LAK ΔSCF on r2SCAN geometries run on amorphous phase of In-Ga-Zn-O with 1:4:1 cation stoichiometry, Ga atom (neighbours O at 1.80, 1.81, 1.86 and 1.93 Å; nearest metal Ga at 2.98 Å), melt-quench model no. 2, without defects (remark: not checked against measurements; a learned potential made the glass) finished: core-level Ga 2p binding-energy shift (relative to its element's mean in the defect-free film) = 0.01 eV
r²SCAN run on bcc Mo symmetric tilt Σ9 (221)/[1-10] GB with Al solute, on the Mo site under the strongest compression, 1 solute/0.89 nm² (remark: this method missed its lab check) finished: segregation energy from a substitutional site in bulk Mo (negative if bound) = -0.60 eV
RPBE//rev-vdW-DF2 run on dissociation step *CH3NCH → *CH3N + *CH on the (110) facet of W (remark: not checked against measurements) finished: reaction energy (each species adsorbed separately) = -1.30 eV
GGA-PBEsol run on rs-Al0.67Sc0.33N with 4.17 cation% Gd, fully relaxed, single Al30Sc16Gd2N48 SQS (remark: the same calculation in HSE06 missed its lab check; 4f levels left out) finished: theoretical band gap (counting any defect levels) = 0.93 eV
harmonic transition-state theory on rev-vdW-DF2 run on bromine transfer to the surface (TiBr4* → TiBr3* + Br*) on Si-terminated C54-TiSi2(111) with an initial Ti adatom density of 17.6 nm⁻², 1.36 nm² of surface per periodic cell (remark: this method missed its lab check on clean surfaces' barriers; the program warned about an electronic state; it may split as it lands; may be too fast, as any rise to the separated fragments isn't counted) finished: log10 of the forward rate constant in s⁻¹ (200 °C) = 11.2, log10 of the forward rate constant in s⁻¹ (300 °C) = 11.5, log10 of the forward rate constant in s⁻¹ (400 °C) = 11.6
LAK on r2SCAN geometries run on InGaZnO4 with an amorphous structure, O atom (of a hydroxyl; neighbours Ga at 1.88 Å (which has 4 O), Zn at 2.09 Å (5 O), Zn at 2.25 Å (5 O); H at 0.974 Å; 0.97 Å from the defect) at interstitial H (charge +1; as a hydroxyl; nearest metals Ga at 2.4 Å, Zn at 2.5 Å, Zn at 2.7 Å, Zn at 2.8 Å and Ga at 3.0 Å) (remark: such values missed their lab check; a learned potential made the glass) finished: quadrupole coupling C_Q of ¹⁷O = -6.43 MHz, field-gradient asymmetry η = 0.79
GGA-PBEsol run on β-Si3N4(0001) surface terminated with 6.0 NH2 and 6.0 NH per nm², band of the antisymmetric N-H stretch of NH2 bonded to Si (one mode per cell) at the reacting site before the step N-MoF5* + NH3 → N-MoF4(NH2)* + HF (earlier: MoF6 binds at N-H and loses F as HF; one surface proton had also moved), cell covering 1.5 square nanometres (remark: such values missed their lab check in r2SCAN+rVV10) finished: harmonic wavenumber = 3504 cm-1
rev-vdW-DF2 run on transition state for N diffusion into Rh(111), 1.8 N/nm², most stable surface site ↔ most stable subsurface site within the top 2.15 Å finished: largest displacement of a host atom = 0.32 Å, strain energy of the host lattice = 1.22 eV
PBEsol + Landauer transport run on Cl at the Σ11 (113) symmetric tilt boundary about [1-10] in fcc Cu, Cu-site substitution, solute areal density 3.14 nm⁻² (remark: the same calculation in r2SCAN missed its lab check on pure metals' clean boundaries; may not be converged) finished: specific resistance added to the clean boundary's = 0.435 fΩ m², specific resistance = 0.500 fΩ m², mean electron reflection probability = 36.2 %, Landauer conductance per area = 0.7245 ×10¹⁵ S/m²
PBE0-D3(BJ) on r2SCAN+rVV10 geometries run on amorphous-phase Y2Si2O7, reaction Si-O + H2O → Si-OH + H-O of one molecule with one Si-O bond, one bond selected for low product energy, r = 1.7 Å, CN(attacked Si) = 4 O, CN(leaving O) = 2 Si + 1 Y, angles to the bond at the leaving atom 128° and 139° (remark: a learned potential made the glass) finished: theoretical gap of the cell at Γ (before the molecule comes) = 6.87 eV, theoretical gap of the cell at Γ (with the molecule beside it, before it reacts) = 6.84 eV, theoretical gap of the cell at Γ (in the product) = 6.77 eV
RPBE on rescaled r2SCAN geometries run on NiAl (Pm-3m), free-standing 1.21 nm thick (110) film, 6 atomic layers, with 8.6 O atoms/nm² adsorbed in an ordered layer on the top face (remark: this method missed its lab check on elements' work functions) finished: work function (mean of the top and bottom faces) = 5.05 eV
r2SCAN + T-matrix and Boltzmann transport run on beta-Ga2O3 (#12), sodium replacing gallium, Ga_oct site, charge state -2, n_def = 1 × 10²⁰ cm⁻³, scattering by free carriers not included (remark: this method missed its lab check on dopants that give free carriers; the defect's scattering is probably a little low) finished: mean phonon-defect scattering rate (1.5 THz) = 1.4 ns⁻¹, mean phonon-defect scattering rate (2 THz) = 5.2 ns⁻¹, mean phonon-defect scattering rate (3 THz) = 26 ns⁻¹, mean phonon-defect scattering rate (4 THz) = 57 ns⁻¹, mean phonon-defect scattering rate (6 THz) = 87 ns⁻¹
LDA on PBEsol geometries run on tetragonal TiAl (#123), randomly located titanium vacancy defects (V_Ti), concentration 24% on the titanium sublattice, 11.8 per 100 sites overall (remark: the lattice partly rebuilt itself on relaxing; a cell changed shape, which a film might not allow; not fully relaxed) finished: density of states at the Fermi level = 0.80 states/(eV atom)
rev-vdW-DF2 run on transition-state structure for O diffusing into IrAl(110) (Al/Ir termination), θ_O = 9.8 nm⁻² (5 atoms/cell), least-bound adatom between its lowest on-surface minimum and its lowest subsurface minimum at depth ≤ 2.15 Å, rest of the adlayer still adsorbed (remark: the saddle leads to a state with another adatom moved) finished: vibrational frequency of O in the fixed host (lower of two modes across the path) = 498 cm⁻¹, vibrational frequency of O in the fixed host (higher of two modes across the path) = 733 cm⁻¹
r2SCAN ΔSCF on HSE06 geometries run on Al2O3 on GaN(0001), Ga atom (bonded to 1 H at 1.76 Å and 4 N at 1.99 to 2.03 Å; bonded to the added H; 1.6 Å into the GaN from the interface at the N face (000-1) of GaN) at interstitial H (charge -1; 2.2 Å into the GaN from the interface at the N face (000-1) of GaN) in a stack (remark: atoms' shifts narrowly missed their lab check; one small model of the interface; the glass has partly ordered) finished: core-level Ga 2p binding-energy shift (relative to the mean line inside the GaN without the defect) = -0.48 eV
a collision-limit estimate on r2SCAN-D4//PBE0-D3(BJ) with Lindemann falloff run on the gas-phase reaction cyclo[C(C(CH3)2)CHCHC(CH2)CHCH] → cyclo[C(C(CH2)(CH3))CHCHC(CH2)CHCH] + H (remark: not checked against measurements) finished: log10 of an upper bound on the rate constant in s⁻¹ (300 °C, in 100 Pa of N2) = -7.3
r²SCAN run on tetragonal TiAlN2 (#141), silicon replacing titanium, ordered alloy (remark: not checked against measurements) finished: solution energy (against bulk Si and bulk Ti) = 3.42 eV
HSE06 + Boltzmann transport with a constant mean free path run on FeSi-type RhSi, DFT-r2SCAN optimised crystal structure (remark: the same calculation in r2SCAN missed its lab check; the mean Hall coefficient's sign depends on the scattering that is assumed) finished: ordinary weak-field Hall coefficient at 295 K (negative if electron-like) = -8.13 ×10⁻¹⁰ m³/C
HSE06 ΔSCF on r2SCAN+rVV10 geometries run on α-cristobalite SiO2(101) with 4.9 single silanols per nm², surface O atom (bonded to Si, and to B of the adsorbate; 0.3 Å below the adsorbate-free surface's top heavy atom) beside the adsorbed product of the step O-BCl2* + H2O → O-BCl(OH)* + HCl (earlier: BCl3 binds at O-H and loses Cl as HCl), coverage 0.61 per nm² (remark: its lab check passed, but had no case like this; the product may have lower forms) finished: core-level O 1s binding energy (from the vacuum level of the adsorbate-free surface, calibrated to one measured line) = 538.43 eV, core-level O 1s binding-energy shift (relative to the substrate's own line) = 0.48 eV
LAK run on famatinite-type Cu3AsSe4, DFT-r2SCAN optimised crystal structure finished: product ρλ of resistivity and mean free path (constant mean free path, along a) = 66.1 ×10⁻¹⁶ Ω m², product ρλ of resistivity and mean free path (constant mean free path, along c) = 76.6 ×10⁻¹⁶ Ω m², product ρλ of resistivity and mean free path (constant mean free path, from the conductivity's mean over directions) = 69.3 ×10⁻¹⁶ Ω m²
r2SCAN+rVV10//rev-vdW-DF2 run on the reaction CH3NCH2* → CH3NCH* + H* on N-terminated ε-TaN(10-11) (remark: the same calculation in rev-vdW-DF2 missed its lab check) finished: activation barrier from the adsorbed reactant = 0.53 eV, energy of the transition state relative to the gas-phase reactant = -3.05 eV
HSE run on theta-Al2O3, aluminum vacancy, charge +1, spin 1, on the Al site with 4 O at a mean 1.77 Å, about C1 symmetry, nucleus: O with 1 O at 1.32 Å and 1 Al at 1.90 Å, 5.46 Å from the atom with the most spin (remark: the state is in doubt) finished: net p spin on the atom (in its PAW sphere) = 0.289 electrons
PBEsol on HSE06 geometries run on Hf0.5Zr0.5O2-on-SiO2 dielectric stack on the (001) surface of silicon, model's 4 O atoms bonded to three Zr and one Hf in the amorphous Hf0.5Zr0.5O2 in a stack (remark: atoms' shifts narrowly missed their lab check; one small model of the interface; includes this model's interface dipole) finished: mean initial-state O 1s binding-energy shift (relative to the mean line inside the amorphous SiO2 on the channel's upper face) = -0.03 eV, lowest initial-state O 1s binding-energy shift (relative to the mean line inside the amorphous SiO2 on the channel's upper face) = -0.25 eV, highest initial-state O 1s binding-energy shift (relative to the mean line inside the amorphous SiO2 on the channel's upper face) = 0.22 eV
r²SCAN run on V_O filled by one H in amorphous In-Zn-O, In:Zn = 2:1, Q = -1, H coordination: 1 × Zn at 1.56 Å, 2 × In at 1.99, 2.36 Å, H to nearest O: 2.53 Å (remark: a learned potential made the glass; this method's wavenumbers just missed their lab check) finished: highest harmonic wavenumber of H = 1747 cm-1, Bader charge of H = -0.43 e
ωB97M-V//ωB97X-D3(BJ) run on gas-phase OH elimination from NiO(OH)⁻ yielding NiO⁻ (remark: not checked against measurements; a ground state's spin is unsure) finished: dissociation energy at 0 K = 4.90 eV
PBE0-D3(BJ) on r2SCAN+rVV10 geometries run on amorphous organosilicate dielectric (SiCOH) with a CH2 bridge fraction of 0.25 (model composition Si32C16O48H32), one H2O molecule (remark: not checked against measurements; the glass is a bond-switching model) finished: solution energy at the lowest site (from the free gas, negative if bound, median over 5 cells) = -0.53 eV
r²SCAN run on amorphous In-Ga-Zn oxide (In:Ga:Zn = 2:3:1), Ga atom (bonded to 4 O; 3.87 Å from the defect) at an O vacancy holding two H (charge 0; as two H on metals; the missing O was bonded to 2 In, 1 Ga and 1 Zn; nearest metals In at 1.8 Å, Ga at 2.1 Å, Zn at 2.4 Å, In at 2.4 Å and In at 3.4 Å) (remark: such values missed their lab check; a learned potential made the glass) finished: quadrupole coupling C_Q of ⁷¹Ga = -15.1 MHz, field-gradient asymmetry η = 0.44
rev-vdW-DF2 run on surface reaction Si2_ads → 2 Si_ads at the Al/Sc-terminated (111) surface of Al3Sc (remark: the saddle has no imaginary mode on a rigid slab; the barrier may be too low, as DFT didn't follow the whole path) finished: Si-Si distance in the transition state (breaking bond) = 3.07 Å, net Bader charge on the adsorbate in the transition state = -2.48 e, zero-point correction to the forward barrier = -0.02 eV
ωB97X-D3(BJ) run on gaseous ICl2, name: iodine dichloride finished: harmonic wavenumber (mode 1 of 3 in ascending order) = 102 cm-1, harmonic wavenumber (mode 2 of 3 in ascending order) = 288 cm-1, harmonic wavenumber (mode 3 of 3 in ascending order) = 331 cm-1
r²SCAN run on cubic ZrN (#225), freestanding (111) thin film (t = 1.19 nm), 9 atomic layers, symmetric Zr termination (remark: not checked against measurements; magnetic here, unlike the bulk, perhaps spuriously) finished: excess energy over the bulk crystal (0 K, surplus atoms referred to Zr metal) = 0.231 eV/atom, excess energy per nominal surface area (0 K, surplus atoms referred to Zr metal) = 1.83 J/m²
HSE06 on r2SCAN geometries run on amorphous phase of In-Ga-Zn-O with 10:1:1 cation stoichiometry, In atom (bonded to 5 O at 2.05 to 2.16 Å), melt-quench model no. 1, without defects (remark: such values missed their lab check, which had only other elements; a learned potential made the glass) finished: quadrupole coupling C_Q of ¹¹⁵In = -216 MHz
PBEsol on r2SCAN geometries run on amorphous ZrO2 with one added Li atom, Fermi level in the centre of the gap (remark: not checked against measurements; a learned potential made the glass) finished: most stable charge state = 1 e